{"compound": "CdPbP₂", "space_group": "I4̄2d", "method": "MS-PBEl", "cell volume per atom [Å^3/atom]": 27.5}
{"compound": "Be2AsN3", "space_group": "Cmc21", "method": "DFT-r2SCAN", "cell volume per atom [Å^3/atom]": 8.6}
{"compound": "Sc₃AuAl₂", "space_group": "P4/mmm", "method": "DFT-PBEsol", "cell volume per atom [Å^3/atom]": 18.9}
{"compound": "Al₄SeS₃Te₂", "space_group": "Cm", "method": "B1WC", "cell volume per atom [Å^3/atom]": 25.4}
{"compound": "InGa₃V₄O₁₆", "space_group": "C2", "method": "DFT-PBEsol", "cell volume per atom [Å^3/atom]": 10.0}
{"compound": "Pd7Ag2", "space_group": "P-31m", "method": "DFT-r2SCAN", "cell volume per atom [Å^3/atom]": 15.4}
{"compound": "Al₃InO₆", "space_group": "Cm", "method": "DFT-r2SCAN", "cell volume per atom [Å^3/atom]": 10.5}
{"compound": "HfZr₂CoNi₂Al₃", "space_group": "Amm2", "method": "SevenNet-0 (machine-learned potential)", "remark": "doubtful: it relaxed to a cell whose proportions differ from the given one's by over 8%", "cell volume per atom [Å^3/atom]": 15.9}
{"compound": "Mo₆SnPb", "space_group": "Pm3̄", "method": "DFT-r2SCAN", "cell volume per atom [Å^3/atom]": 16.9}
{"compound": "CuFeSb", "space_group": "P4/nmm", "method": "DFT-PBEsol", "cell volume per atom [Å^3/atom]": 15.3}
{"compound": "RuCrO4", "space_group": "Cmmm", "method": "DFT-PBEsol", "cell volume per atom [Å^3/atom]": 9.8}
{"compound": "Li₂TiO₃", "space_group": "C2/c", "method": "rigid-ion Morse (force field)", "cell volume per atom [Å^3/atom]": 8.9}
{"compound": "In₃AlPAs₃", "space_group": "Pmm2", "method": "PET-OMat-S (machine-learned potential)", "cell volume per atom [Å^3/atom]": 27.1}
{"compound": "Ru₂Co₅", "space_group": "R3̄m", "method": "DFT-r2SCAN", "cell volume per atom [Å^3/atom]": 11.9}
{"compound": "TaAsTe", "space_group": "Immm", "method": "DFT-r2SCAN", "cell volume per atom [Å^3/atom]": 21.2}
{"compound": "Sc6Au5Ag", "space_group": "Cmmm", "method": "DFT-PBEsol", "cell volume per atom [Å^3/atom]": 19.0}